Task: estimate the DFT-r2SCAN result for an O atom (bonded to 3 Ga; 3.54 Å from the defect) at an O vacancy with one H 3.0 Å away (charge -1; as H on metal; the missing O was bonded to 3 Ga; the metals nearest to the vacant site are Ga at 1.5 Å, Ga at 1.8 Å, Ga at 2.3 Å, Ga at 3.2 Å and Ga at 3.5 Å) in non-crystalline Ga2O3 (remark: such values missed their lab check; a learned potential made the glass; metals trap two of the electrons).
Answer: ¹⁷O quadrupolar coupling constant C_Q 5.56 MHz and quadrupole asymmetry parameter η 0.23

Q: What does r2SCAN+rVV10 give for the polar o-phase of ZrO2 (Pca2₁) ((101) film, ε_biax = -1%, homogeneous ferroelectric switching, oxygen-crossing path, Pbcm intermediate structure) (remark: this method missed its lab check; real films switch at far lower fields)?
A: The intrinsic coercive field from the maximum slope of the switching path, forward is 13.1 MV/cm and the intrinsic Ec from the steepest slope of the path (backward) is 13.1 MV/cm.

Q: What does DFT-r2SCAN give for a Ga dangling bond (backed by three N) with added Br near the interface of SiO2 on the polar faces of GaN (0.7 Å into the GaN from interface 1, the Ga face, (0001), of GaN against SiO2) (remark: one site in one model; shallow levels aren't counted; a lower structure may be missing; the passivant also bonds to other atoms; the passivant doesn't stay bonded at the defect; the defect moves or rebonds away from this site)?
A: The stable defect charge at EF − EV = 0, with EV that of GaN is 2 e and the stable charge state for the Fermi level at the GaN conduction band minimum is 0.00 e.

Task: estimate the r2SCAN+rVV10//rev-vdW-DF2 result for NbI5(ads) → NbI4(ads) + I(ads) on NbSi2(10-12) (Si termination, H precoverage 9.8 nm⁻²) (1.53 nm² of surface per periodic cell) (remark: the same calculation in rev-vdW-DF2 missed its lab check on clean surfaces' barriers; the surface itself rearranges; the layer rearranges into a higher form than its reference, and a lower one may exist; any barrier to entering the layer is left out).
Answer: transition-state energy relative to the gas-phase reactant -1.98 eV

Task: estimate the DFT-HSE06 result for an O vacancy near the interface of HfSiO4 on Si(001) (0.4 Å into the amorphous HfSiO4 from interface 1, the upper (001) face of Si against HfSiO4) (remark: one site in one model; one charge is only metastable; a lower structure may be missing; this method missed its lab check).
Answer: (+2/+1) charge transition level above the Si VBM -0.03 eV and (+2/0) charge transition level above the Si VBM -0.04 eV

Q: What does PBEsol on r2SCAN geometries give for Na diffusion by exchange with a vacancy in cubic ScAl in Pm-3m, No. 221 (on the Sc sublattice, in a pair with one Sc vacancy) (remark: the same calculation in r2SCAN missed its lab check; the whole cell distorts, so it may depend on the cell's size; an upper bound)?
A: The activation energy of diffusion at a fixed vacancy concentration is 1.73 eV.

Task: estimate the ωB97X-D3(BJ) result for the gas-phase ligand exchange BBr2CH3 + Al(CH3)3 → BBr(CH3)2 + Al(CH3)2Br.
Answer: ΔrS(298 K, 1 bar) 7.4 J/(mol K) and change in zero-point energy on reaction 5.6 kJ/mol

Task: estimate the r2SCAN-D4/SMD//B3LYP-D4 with no outer waters result for the aqueous conversion of [Ge(H2PO4)(OH)(H2O)] (trigonal pyramidal, singlet, ligand bound by 1 phosphoryl O, protonated at phosphoryl O ×2) to [Ge(H2PO4)(OH)(H2O)2] (seesaw, singlet, ligand bound by 1 phosphoryl O, protonated at phosphoryl O ×2) (balanced by liquid water; ligand, in any protonation state: phosphate) (remark: not checked against measurements).
Answer: ΔG° at 25 °C 15.1 kJ/mol

Q: What does r2SCAN+rVV10 on rescaled rev-vdW-DF2 geometries give for outward diffusive transport of fluorine at the stepped (321)-oriented Mo surface (F coverage 10.8 atoms/nm² (6 per cell), most weakly bound atom moving from its most stable subsurface site (depth ≤ 2.15 Å) to its most stable surface site, the rest staying adsorbed) (remark: not checked against measurements; a lower route may have been missed)?
A: The overall barrier height excluding zero-point energy is 0.34 eV.

Task: estimate the harmonic transition-state theory on optB88-vdW//rev-vdW-DF2 result for the reaction Ni(CH2CHCH2)(Cp)* → Ni(Cp)* + CH2CHCH2* on Ni-terminated δ-Ni2Si(100) (axes b < a < c) precovered with 1.9 CH2CHCH2 per nm² (1.05 nm² cell) (remark: the same calculation in rev-vdW-DF2 missed its lab check on clean surfaces' barriers; the layer rearranges into a higher form than its reference, and a lower one may exist; an adsorbate's ring lies on the surface, and has nearly left its metal; no saddle was found on the path; may be too fast, as any rise to the separated fragments isn't counted).
Answer: decadic logarithm of the forward rate coefficient in s⁻¹ at 200 °C 8.8, decadic logarithm of the forward rate coefficient in s⁻¹ at 300 °C 9.9 and decadic logarithm of the forward rate coefficient in s⁻¹ at 400 °C 10.6

Task: estimate the RPBE on rescaled r2SCAN geometries result for an unsupported nanowire of diameter 1.27 nm with its axis along [001], made of tetragonal titanium aluminide in P4/mmm, No. 123 (Miller indices of the 4-atom cell, 32 atoms per periodic unit, composition Al16Ti16).
Answer: maximum magnetic moment per atomic site 1.11 μ_B, min. on-site moment μ_min (negative if antiparallel to μ_max) -0.31 μ_B and summed site magnetic moments Σm_i per 32-atom cell 6.84 μ_B

Task: estimate the LAK on r2SCAN geometries result for an H atom (neighbours In at 1.93 Å (which has 5 O), In at 2.02 Å (4 O); nearest O at 2.63 and 2.63 Å) at an O vacancy holding two H (charge +2; as one H on metal and a hydroxyl; the missing O was bonded to 2 In and 2 Zn; nearest metals In at 2.1 Å, In at 2.1 Å, Zn at 2.2 Å, Zn at 2.5 Å and Ga at 3.4 Å) in amorphous phase of InGaZnO4 (3 K/ps quench) (remark: such values missed their lab check, which had only other elements; a learned potential made the glass; the sign means little, as η is near 1).
Answer: NQCC C_Q for ²H 0.030 MHz and quadrupole asymmetry parameter η 0.93